## wurtzite ZnS (space group P63mc), -3.6% biaxial strain in the (11-20) plane
GW (G0W0 from PBE) results
calculated minimum direct band gap: 3.325 eV
experiment: unstrained ZnS (2H, P63mc): band gap = 3.91 eV (2 K, gap at Gamma)

## Al₂CoIr (space group P4/mmm), +1.2% uniaxial strain along [001]
PBEsol results
mean ε_trans: -0.340 %

## Re₂Ta (space group I4/mmm)
PBEsol results
formation energy per atom: -0.09 eV atom⁻¹

## CuAl (space group R3̄m), on the lattice of PtCu
PBEsol results
DOS within ~0.2 eV of EF: 0.340 states/eV per atom

## PdTa₂S₆ (space group C2/m)
PBE results
DOS within ~0.2 eV of EF: 0.131 states/eV per atom

## NiCoRuSi₆ (space group Imm2)
PBEsol results
lattice parameter a: 3.787 angstrom
cell parameter along the b axis: 5.529 angstrom
length of lattice vector c: 11.48 angstrom
mass density: 5.348 g/cm³
⟨dNN⟩: 2.318 angstrom

## Ti3CuAl2 (space group P2/m)
PET-OMat-S (machine-learned potential) results
average volume per atom: 15.5 Å3/atom

## Mg3ZnO4 (space group R-3m)
PBEsol results
Hill-averaged shear modulus GH: 102.0 GPa
polycrystalline Young's modulus (Hill): 253.7 GPa
stiffness matrix element C11: 321.7 GPa
stiffness matrix element C12: 93.32 GPa
stiffness matrix element C13: 80.40 GPa

## niobium carbide (space group F4̄3m)
PBEsol results
mass density: 6.306 g/cm³
⟨dNN⟩: 2.078 angstrom
lattice parameter a: 4.799 angstrom
⟨d⟩ from the Nb site to its 4 NNs: 2.078 angstrom
experiment: NbC (Fm-3m): density = 7.83 g/cm³

## TiSnSe4 (space group P2/m), -1% biaxial strain in the (100) plane
PBE+D3(BJ) results
calculated band gap Eg: 0.00 eV

## ScBiSe₂Te (space group R3m)
LDA results
formation energy per atom: -0.87 eV atom⁻¹

## WNbSe₄, two-dimensional crystal, +0.5% biaxial strain in its plane
r²SCAN results
DOS within ~0.2 eV of EF: 0.499 states/eV per atom